{"formula": "Hf4Zr3N8", "sg": "C2/m", "case": "Mo substituting for Zr (site 2 of 2), 1 in 6", "xc": "r2SCAN", "lattice constant a [Å]": 8.999, "lattice constant b [Å]": 9.025, "lattice constant c [Å]": 6.365, "mean distance from the doped site to its 6 nearest neighbours [Å]": 2.255, "change in volume per atom [%]": -1.375}